Computed values

1. barium indium oxide (BaInO$_3$) (space group Pm-3m, no. 221), mercury replacing indium (HgIn), site fraction 1/7: PBEsol DOS near E$_F$ (about ±0.4 eV) 0.740 states/eV per atom